Simulation summary

At the r2SCAN level, the (21-34) surface of ordered CaSe0.5S0.5 (R-3m) (terminated by Ca2SeS over Ca2SeS, from the bulk band edges) shows a conduction band minimum below the vacuum level of 2.39 eV.